DFT results

Q: What does r2SCAN give for a neutral Hf vacancy (next to 6 N) in CrHfCN (space group P3m1) (48-atom cell)?
A: The mean radial displacement of the defect's first coordination shell (positive outward) is 0.146 Å and the maximum change in position of a host atom is 0.152 Å.

Q: What does r2SCAN give for a neutral Ga vacancy (site 3 of 5) in Y3TiGa12 (space group P4/mmm) (32-atom cell)?
A: The mean radial displacement of the defect's first coordination shell (positive outward) is -0.048 Å and the maximum change in position of a host atom is 0.450 Å.

Q: What does r2SCAN give for a neutral Pd vacancy (site 4 of 5) in MnPd14Ga (space group P4/mmm) (32-atom cell)?
A: The mean radial displacement of the defect's first coordination shell (positive outward) is -0.057 Å and the maximum change in position of a host atom is 0.074 Å.

Q: What does r2SCAN give for a neutral vacant N site (Va<sub>N</sub>) in BaBe<sub>2</sub>N<sub>2</sub> (space group #140) (cell size N<sub>atoms</sub> = 30)?
A: The mean radial displacement of the defect's first coordination shell (positive outward) is 0.102 Å and the maximum change in position of a host atom is 0.121 Å.

Task: estimate the PBEsol result for a neutral Sr-on-Ba antisite in Ba2SrUO6 (space group R-3) (30-atom cell).
Answer: mean radial displacement of the defect's first coordination shell (positive outward) -0.145 Å and maximum change in position of a host atom 0.151 Å

Q: What does r2SCAN give for a neutral vacant Cu site (Va<sub>Cu</sub>) (6-fold site) in ScCu<sub>9</sub>Al<sub>2</sub> (space group #12) (cell size N<sub>atoms</sub> = 36)?
A: The mean radial displacement of the defect's first coordination shell (positive outward) is -0.499 Å and the maximum change in position of a host atom is 1.137 Å.

Q: What does r2SCAN give for a neutral vacant Mn site (Va<sub>Mn</sub>) in CaMg<sub>2</sub>MnSe<sub>4</sub> (space group #69) (cell size N<sub>atoms</sub> = 32)?
A: The mean radial displacement of the defect's first coordination shell (positive outward) is 0.155 Å and the maximum change in position of a host atom is 0.243 Å.

Q: What does r2SCAN give for a neutral Rh vacancy (next to 7 Pt, 4 Rh and 1 Ta) in TaRh6Pt5 (space group Cmmm) (36-atom cell)?
A: The mean radial displacement of the defect's first coordination shell (positive outward) is -0.029 Å and the maximum change in position of a host atom is 0.077 Å.

Task: estimate the r2SCAN result for a neutral P-on-Sb antisite defect (P<sub>Sb</sub>) in GaAl<sub>2</sub>P<sub>2</sub>Sb (space group #8) (cell size N<sub>atoms</sub> = 54).
Answer: mean radial displacement of the defect's first coordination shell (positive outward) -0.182 Å and maximum change in position of a host atom 0.190 Å

Q: What does r2SCAN give for a neutral Rh-on-Ga antisite defect (Rh<sub>Ga</sub>) in La<sub>3</sub>Rh<sub>4</sub>Ga<sub>2</sub> (space group #12) (cell size N<sub>atoms</sub> = 27)?
A: The mean radial displacement of the defect's first coordination shell (positive outward) is 0.065 Å and the maximum change in position of a host atom is 0.270 Å.

Task: estimate the r2SCAN result for a neutral Au-on-Cu antisite defect (Au<sub>Cu</sub>) in ZrAuCu<sub>4</sub> (space group #216) (cell size N<sub>atoms</sub> = 24).
Answer: mean radial displacement of the defect's first coordination shell (positive outward) 0.070 Å and maximum change in position of a host atom 0.076 Å

Q: What does r2SCAN give for a neutral vacant Ti site (Va<sub>Ti</sub>) (next to 5 Al, 7 Cu and 4 Ti) in TiCuAl (space group #38) (cell size N<sub>atoms</sub> = 36)?
A: The mean radial displacement of the defect's first coordination shell (positive outward) is 0.003 Å and the maximum change in position of a host atom is 0.094 Å.

Task: estimate the r2SCAN result for a neutral Ge-on-Li antisite defect (Ge<sub>Li</sub>) in LiZrCoGe (space group #216) (cell size N<sub>atoms</sub> = 32).
Answer: mean radial displacement of the defect's first coordination shell (positive outward) 0.064 Å and maximum change in position of a host atom 0.104 Å

Task: estimate the r2SCAN result for a neutral vacant Cd site (Va<sub>Cd</sub>) (site 1 of 4) in Cd<sub>7</sub>S<sub>5</sub>Se<sub>2</sub> (space group #119) (cell size N<sub>atoms</sub> = 28).
Answer: mean radial displacement of the defect's first coordination shell (positive outward) -0.055 Å and maximum change in position of a host atom 0.134 Å

Task: estimate the r2SCAN result for a neutral vacant Zn site (Va<sub>Zn</sub>) (next to 4 Al, 4 Ta and 4 Zn) in Ta<sub>2</sub>Zn<sub>3</sub>Al<sub>3</sub> (space group #47) (cell size N<sub>atoms</sub> = 32).
Answer: mean radial displacement of the defect's first coordination shell (positive outward) -0.038 Å and maximum change in position of a host atom 0.087 Å

Q: What does r2SCAN give for a neutral Ag-on-Sr antisite defect (Ag<sub>Sr</sub>) in SrYAgSe<sub>3</sub> (space group #11) (cell size N<sub>atoms</sub> = 24)?
A: The mean radial displacement of the defect's first coordination shell (positive outward) is -0.017 Å and the maximum change in position of a host atom is 0.301 Å.

Task: estimate the r2SCAN result for a neutral Cr-on-Ti antisite (site 1 of 2) in Ti3CrN4 (space group Pmmm) (32-atom cell).
Answer: mean radial displacement of the defect's first coordination shell (positive outward) -0.021 Å and maximum change in position of a host atom 0.041 Å

Task: estimate the r2SCAN result for a neutral vacant Ti site (Va<sub>Ti</sub>) in Ti<sub>3</sub>ZnN (space group #194) (cell size N<sub>atoms</sub> = 30).
Answer: mean radial displacement of the defect's first coordination shell (positive outward) 0.057 Å and maximum change in position of a host atom 0.088 Å

Q: What does HSE06 give for a neutral vacant H site (Va<sub>H</sub>) (site 1 of 2) in CaH<sub>4</sub>SeO<sub>6</sub> (space group #15) (cell size N<sub>atoms</sub> = 24)?
A: The mean radial displacement of the defect's first coordination shell (positive outward) is 0.100 Å and the maximum change in position of a host atom is 0.294 Å.

Q: What does HSE06 give for a neutral vacant Ba site (Va<sub>Ba</sub>) in BaInTaO<sub>5</sub> (space group #15) (cell size N<sub>atoms</sub> = 32)?
A: The mean radial displacement of the defect's first coordination shell (positive outward) is 0.110 Å and the maximum change in position of a host atom is 0.403 Å.

Q: What does r2SCAN give for a neutral vacant Ga site (Va<sub>Ga</sub>) in MnGaGe (space group #139) (cell size N<sub>atoms</sub> = 30)?
A: The mean radial displacement of the defect's first coordination shell (positive outward) is -0.028 Å and the maximum change in position of a host atom is 0.070 Å.

Task: estimate the PBEsol result for a neutral Pd-on-Mn antisite defect (Pd<sub>Mn</sub>) in MnPd<sub>5</sub>Bi (space group #123) (cell size N<sub>atoms</sub> = 28).
Answer: mean radial displacement of the defect's first coordination shell (positive outward) 0.013 Å and maximum change in position of a host atom 0.018 Å

Q: What does r2SCAN give for a neutral Ta vacancy in Ti6TaSiC4 (space group P-6m2) (48-atom cell)?
A: The mean radial displacement of the defect's first coordination shell (positive outward) is -0.012 Å and the maximum change in position of a host atom is 0.105 Å.

Q: What does r2SCAN give for a neutral Zn-on-Mg antisite in Ca2Mg3Zn (space group R-3m) (24-atom cell)?
A: The mean radial displacement of the defect's first coordination shell (positive outward) is -0.075 Å and the maximum change in position of a host atom is 0.084 Å.

Task: estimate the r2SCAN result for a neutral Ta vacancy (next to 2 Mo and 6 W) in Ta6W5Mo (space group Immm) (24-atom cell).
Answer: mean radial displacement of the defect's first coordination shell (positive outward) -0.060 Å and maximum change in position of a host atom 0.070 Å

Task: estimate the r2SCAN result for a neutral gallium vacancy (V_Ga) in tetragonal ordered In0.25Ga0.25Al0.5N (space group I-4) (32-atom cell) (remark: doubtful: the cell, or its vacuum, may be too small for this result).
Answer: mean radial displacement of the defect's first coordination shell (positive outward) 0.382 Å and maximum change in position of a host atom 0.385 Å

Q: What does r2SCAN give for a neutral vacant La site (Va<sub>La</sub>) (site 4 of 5) in La<sub>14</sub>YAl (space group #123) (cell size N<sub>atoms</sub> = 32)?
A: The mean radial displacement of the defect's first coordination shell (positive outward) is -0.049 Å and the maximum change in position of a host atom is 0.132 Å.

Q: What does r2SCAN give for a neutral Mg-on-La antisite defect (Mg<sub>La</sub>) in MgLaSn<sub>6</sub> (space group #123) (cell size N<sub>atoms</sub> = 32)?
A: The mean radial displacement of the defect's first coordination shell (positive outward) is -0.086 Å and the maximum change in position of a host atom is 0.099 Å.

Task: estimate the r2SCAN result for a neutral vacant S site (Va<sub>S</sub>) (next to 1 Cd, 2 Hg and 1 Zn) in Cd<sub>2</sub>HgZnS<sub>4</sub> (space group #1) (cell size N<sub>atoms</sub> = 32).
Answer: mean radial displacement of the defect's first coordination shell (positive outward) -0.176 Å and maximum change in position of a host atom 0.753 Å

Q: What does r2SCAN give for a neutral Pt vacancy (12-fold site) in Pt2PdAl (space group Fmmm) (32-atom cell)?
A: The mean radial displacement of the defect's first coordination shell (positive outward) is -0.030 Å and the maximum change in position of a host atom is 0.061 Å.

Task: estimate the r2SCAN result for a neutral La-on-Zn antisite defect (La<sub>Zn</sub>) in LaNi<sub>4</sub>Zn<sub>2</sub> (space group #139) (cell size N<sub>atoms</sub> = 28).
Answer: mean radial displacement of the defect's first coordination shell (positive outward) 0.157 Å and maximum change in position of a host atom 0.195 Å

Task: estimate the r2SCAN result for a neutral In-on-Si antisite defect (In<sub>Si</sub>) in CdIn<sub>2</sub>SiAs<sub>4</sub> (space group #121) (cell size N<sub>atoms</sub> = 32).
Answer: mean radial displacement of the defect's first coordination shell (positive outward) 0.222 Å and maximum change in position of a host atom 0.228 Å